Simulation summary

diamond cubic Si (Fd-3m), arsenic–carbon defect pair (As_Si–C_i), charge 0, spin 1/2, about Cs symmetry, nucleus: Si with 4 Si at 2.32 to 2.36 Å, 3.32 Å from the atom with the most spin, mean of 2 alike | r2SCAN on HSE06 geometries (remark: sensitive to the k-mesh) | N↑ − N↓ in the atom's Voronoi cell 0.035 electrons
3C-SiC, fluorine on the carbon site (F_C), 3C polytype, charge +2, spin 1/2, about C3v symmetry, nucleus: Si with 3 C at 1.81 to 1.82 Å, with the most spin, mean of 3 alike | hybrid DFT (HSE06) (remark: probably depends on the cell's size) | N↑ − N↓ in the atom's Voronoi cell 0.092 electrons | net s-electron spin within the atom's projector augmented-wave sphere 0.004 electrons | net p-electron spin within the atom's projector augmented-wave sphere 0.042 electrons